When V_O point defect at the 180° DW on (010) in o-HfO2 (Pca2_1) (wall without tetragonal-mode reversal or polar-layer shift, moving with O kept inside its metal tetrahedron, one q = 0 defect per 53 Å² of wall, located at (0.25, 0.25, 0.25) in the non-polar parent cell, 4-fold O site) is calculated with HSE06 on r²SCAN+rVV10 geometries (remark: not checked against measurements), the easier-direction activation barrier for a domain-wall step across the defect is 0.221 eV, the barrier to the wall stepping through the defect in the less favorable direction is 0.296 eV, the largest overall uphill energy for the domain wall to get past the defect, easier of the two directions is 0.306 eV, the overall DW propagation barrier across the defect site (harder direction) is 0.308 eV and the barrier to domain-wall motion in the defect-free reference, same wall area is 0.254 eV.